Calculated properties

AgCuS (copper silver sulfide) (space group #63), point defect P_S, 1 out of 8 by DFT-LDA (remark: doubtful: it includes the strain energy of another functional's geometry) -> substitution energy 0.67 eV
O9 Sc4 Sr3 (space group #146), point defect La_Sc (site 2 of 4), 1 out of 8 by HSE (remark: doubtful: it includes the strain energy of another functional's geometry) -> substitution energy 1.06 eV
chalcopyrite AgAlS2 (space group I-42d), Pd substituting for Al, 1 in 8 by DFT-LDA (remark: doubtful: it includes the strain energy of another functional's geometry) -> substitution energy 4.08 eV
As2 Ni1 Y2 (space group #194), point defect Er_Y, 1 out of 12 by GGA-PBEsol -> substitution energy 0.17 eV
Ga2Al3N4P (space group R3m), As substituting for N (site 3 of 4), 1 in 12 by HSE (remark: doubtful: it includes the strain energy of another functional's geometry) -> substitution energy 2.16 eV
Ac1 Bi2 K1 Li2 (space group #164), point defect Cd_Li, 1 out of 8 by MS-B86bl (remark: doubtful: it includes the strain energy of another functional's geometry) -> substitution energy 0.81 eV
Ge1 S3 Se5 Sn3 (space group #156), point defect Nb_Sn (site 2 of 3), 1 out of 12 by MACE-MPA-0 (machine-learned potential) (remark: doubtful: it includes the strain energy of another functional's geometry) -> substitution energy -1.35 eV
Ca1 Mg1 Pd2 Si2 (space group #164), point defect Au_Pd, 1 out of 18 by GGA-PBEsol -> substitution energy 0.47 eV